{"compound": "1,3-cyclohexadiene on the Mo(110) surface with 10.7 CO/nm² preadsorbed", "system": "1.12 nm² cell, chd: 1,3-cyclohexadiene", "method": "optB88-vdW//rev-vdW-DF2", "remark": "the same calculation in rev-vdW-DF2 missed its lab check on clean surfaces; it binds differently on the clean surface", "shift in adsorption energy vs. the clean surface (positive if weaker) [eV]": 1.74}
{"compound": "AlH3(N(CH3)3) adsorbed on Ir(111) precovered with 3.1 acac per nm²", "system": "1.61 nm² cell, acac: acetylacetonate", "method": "RPBE//rev-vdW-DF2", "remark": "the same calculation in rev-vdW-DF2 missed its lab check on clean surfaces; a bond is so stretched that an adsorbate may be little more than its pieces; the layer rearranges into a higher form than its reference, and a lower one may exist; an adsorbed state may be short-lived; it may split as it lands; the layer has a lower arrangement that the search missed; the search may have missed a lower arrangement of the layer; the clean surface's cell may differ in width", "shift in adsorption energy vs. the clean surface (positive if weaker) [eV]": 2.12}
{"compound": "CH3OH adsorbate on Ru(10-15) with a preadsorbed chd density of 1.2 nm⁻²", "system": "1.69 nm² cell, chd: 1,3-cyclohexadiene", "method": "rev-vdW-DF2", "remark": "this method missed its lab check on clean surfaces; the clean surface's cell may differ in width", "shift in adsorption energy vs. the clean surface (positive if weaker) [eV]": 0.21}
{"compound": "Al(CH3)3 adsorbate on the Al3Sc(111) slab with mixed Al–Sc termination and a pre-existing Br adlayer of 7.7 atoms/nm²", "system": "slab area 1.16 × 10⁻¹⁴ cm² per cell", "method": "optB88-vdW//rev-vdW-DF2", "remark": "the same calculation in rev-vdW-DF2 missed its lab check on clean surfaces; it binds differently on the clean surface", "shift in adsorption energy vs. the clean surface (positive if weaker) [eV]": 0.50}
{"compound": "Rh(EtCp)(chd) adsorbed on Rh(111) precovered with 7.6 O per nm²", "system": "1.57 nm² cell, chd: 1,3-cyclohexadiene", "method": "r2SCAN+rVV10//rev-vdW-DF2", "remark": "the same calculation in rev-vdW-DF2 missed its lab check on clean surfaces; the energy of spin polarization is rev-vdW-DF2's; the layer rearranges into a lower form than its reference; includes a transfer of charge that depends on the cell, and is probably overstated; the layer has a lower arrangement that the search missed; the search may have missed a lower arrangement of the layer; the slab's lower magnetic state isn't used; it binds differently on the clean surface", "shift in adsorption energy vs. the clean surface (positive if weaker) [eV]": 0.50}
{"compound": "H2* on Al/Rh-terminated RhAl(110) precovered with 8.9 CH3/nm²", "system": "slab area 1.01 × 10⁻¹⁴ cm² per cell", "method": "r2SCAN+rVV10//rev-vdW-DF2", "remark": "the same calculation in rev-vdW-DF2 missed its lab check on clean surfaces; it may split as it lands; it binds differently on the clean surface", "shift in adsorption energy vs. the clean surface (positive if weaker) [eV]": 0.66}
{"compound": "H2 adsorbed on Si-terminated PtSi(011) (axes b < a < c) with 15.8 Si per nm² adsorbed beforehand", "system": "slab area 1.58 × 10⁻¹⁴ cm² per cell", "method": "optB88-vdW//rev-vdW-DF2", "remark": "the same calculation in rev-vdW-DF2 missed its lab check on clean surfaces; an adsorbed state may be short-lived; the search may have missed a lower arrangement of the layer", "shift in adsorption energy vs. the clean surface (positive if weaker) [eV]": -0.01}
{"compound": "AlH(CH3)2 on Al/Ni-terminated NiAl(110) with preadsorbed Cp (3.7 nm⁻²)", "system": "slab area 1.64 × 10⁻¹⁴ cm² per cell", "method": "optB88-vdW//rev-vdW-DF2", "remark": "the same calculation in rev-vdW-DF2 missed its lab check on clean surfaces; the layer rearranges into a higher form than its reference, and a lower one may exist; the clean surface's cell may differ in width", "shift in adsorption energy vs. the clean surface (positive if weaker) [eV]": 0.38}
{"compound": "Si3H8 adsorbed on Si-terminated C54-TiSi2(111) precovered with 3.9 (Cp) per nm²", "system": "slab area 1.82 × 10⁻¹⁴ cm² per cell", "method": "RPBE//rev-vdW-DF2", "remark": "the same calculation in rev-vdW-DF2 missed its lab check on clean surfaces; it may split as it lands; an adsorbed state may be short-lived; the layer has a lower arrangement that the search missed; the clean surface's cell may differ in width; it binds differently on the clean surface", "shift in adsorption energy vs. the clean surface (positive if weaker) [eV]": -0.09}
{"compound": "SiCl4 on Ni/Si-terminated NiSi(111) + 1.9 Me-amd/nm² precoverage", "system": "1.54 nm² cell, Me-amd: N,N'-dimethylacetamidinate", "method": "r2SCAN+rVV10//rev-vdW-DF2", "remark": "the same calculation in rev-vdW-DF2 missed its lab check on clean surfaces; the search may have missed a lower arrangement of the layer; the clean surface's cell may differ in width", "shift in adsorption energy vs. the clean surface (positive if weaker) [eV]": -0.13}
{"compound": "O on NbSi2(10-12), Si-terminated and precovered with 13.7 Si adatoms/nm²", "system": "slab area 1.53 × 10⁻¹⁴ cm² per cell", "method": "rev-vdW-DF2", "remark": "this method missed its lab check on clean surfaces; the surface itself rearranges; the layer has a lower arrangement that the search missed", "shift in adsorption energy vs. the clean surface (positive if weaker) [eV]": 0.15}
{"compound": "Ta(CH3)3Cl2 adsorbed on Si-terminated TaSi2(10-12) precovered with 3.9 N(CH3)2 per nm²", "system": "1.53 nm² cell", "method": "rev-vdW-DF2", "remark": "this method missed its lab check on clean surfaces; it binds differently on the clean surface", "shift in adsorption energy vs. the clean surface (positive if weaker) [eV]": 0.77}
{"compound": "adsorbed MoCl4 on Si-terminated Mo3Si(110) carrying 5.9 pre-adsorbed I per nm²", "system": "slab area 1.35 × 10⁻¹⁴ cm² per cell", "method": "rev-vdW-DF2", "remark": "this method missed its lab check on clean surfaces; it may split as it lands; it binds differently on the clean surface", "shift in adsorption energy vs. the clean surface (positive if weaker) [eV]": 2.90}
{"compound": "atomic Co adsorbed on Al/Co-terminated CoAl(110) precovered with 6.6 Cl per nm²", "system": "0.91 nm² cell", "method": "RPBE//rev-vdW-DF2", "remark": "the same calculation in rev-vdW-DF2 missed its lab check on clean surfaces; may include the slab's own magnetism; the program warned about an electronic state", "shift in adsorption energy vs. the clean surface (positive if weaker) [eV]": 0.04}
{"compound": "Al(CH3)2 adsorbed on Al-terminated RuAl(100) precovered with 13.0 F per nm²", "system": "1.07 nm² cell", "method": "optB88-vdW//rev-vdW-DF2", "remark": "the same calculation in rev-vdW-DF2 missed its lab check on clean surfaces; the surface itself rearranges; it binds differently on the clean surface", "shift in adsorption energy vs. the clean surface (positive if weaker) [eV]": -2.02}
{"compound": "Si2H6 on Si-terminated CoSi2(111) pre-covered with 3.4 EtCp nm⁻²", "system": "slab area 1.49 × 10⁻¹⁴ cm² per cell", "method": "rev-vdW-DF2", "remark": "this method missed its lab check on clean surfaces; the layer has a lower arrangement that the search missed; the clean surface's cell may differ in width", "shift in adsorption energy vs. the clean surface (positive if weaker) [eV]": -0.02}